Simulation summary

At the LDA level, TaNb3AsP3 (No. 25) (remark: doubtful: it includes the strain energy of another functional's geometry) shows an enthalpy of formation of -1.0 eV/atom.

At the r2SCAN level, Sr2CdS3 (No. 71) shows an electron band mass of 0.29 mₑ.

At the RPA@r2SCAN level, SrLa2HfO6 (No. 146) (remark: doubtful: it includes the strain energy of another functional's geometry) shows an enthalpy of formation of -3.5 eV/atom.

At the PET-OMAD-S (machine-learned potential) level, MgTiGa2 (No. 123) (+1.6% uniaxial deformation along [001], cell otherwise fixed) shows a min. optical phonon freq. at Γ (imag. as negative) of 141.4 cm^-1.

According to optB88-vdW, CsYSeTe (No. 160) has a calculated VBM–CBM gap of 1.3 eV.

At the r2SCAN level, Au4In2Sn3BiSb2 (I-42m) shows an atomic volume of 26 Å^3/atom.

According to r2SCAN, MgCd3Zn3S7 (No. 160) has a calculated VBM–CBM gap of 2.0 eV.

According to PBEsol, Sr3BiBr3 (Pm-3m) has an enthalpy of formation of -1.8 eV/atom.